First-principles data

the reaction MoBr2* + H* → MoBr* + HBr* on Si-terminated Mo5Si3(110) / harmonic transition-state theory on r²SCAN+rVV10//rev-vdW-DF2 (remark: the same calculation in rev-vdW-DF2 missed its lab check on barriers; no saddle, and the path may rise further) / 200 °C forward rate constant per site at unit coverages, log10(k/s⁻¹) -13.8 / 300 °C forward rate constant per site at unit coverages, log10(k/s⁻¹) -8.8 / 400 °C forward rate constant per site at unit coverages, log10(k/s⁻¹) -5.2 / log10 of the reverse reaction rate per site in s⁻¹ at unit coverages and 300 °C 13.1
bare (100)-oriented ZrN surface, ordered monolayer of the thiol C6H6S (R-SH → RS* + ½ H2, R = phenyl), areal density 3.82 nm⁻², 2-molecule supercell / rev-vdW-DF2 (remark: not checked against measurements) / monolayer formation energy per molecule from the uncoated substrate and the vapor (negative values favorable) -2.21 eV / ΔE_rxn per unit area (vs uncoated surface + gas, negative if exothermic) -8.5 eV/nm² / work function of the bare surface 2.73 eV
Ge_Ta substitutional defect in amorphous Ta4N, mean of the per-site values / DFT-r2SCAN (remark: not checked against measurements; a learned potential made the glass; other atoms move most in some hops; some hops don't start from their lowest state; sites were chosen for an easy hop of the host's atom) / Em into a neighbouring V_Ta 0.69 eV
cleavage of adsorbed CH3CH2OH to adsorbed CH3CHOH plus adsorbed H on Mo(110) precovered to 1.1 PhMe per nm², cell cross-section 1.75 nm^2 / harmonic transition-state theory on RPBE//rev-vdW-DF2 (remark: any barrier to entering the layer is left out) / log10 of the reactive sticking probability at 300 °C, assuming no blocking by the layer -9.9